First-principles data

* Rh4SbTe7 (space group No. 156): optB86b-vdW formation energy from the elements -0.35 eV per atom
* CdBaO2 (space group No. 62): r2SCANh net magnetic moment μ 0.00 μ_B/atom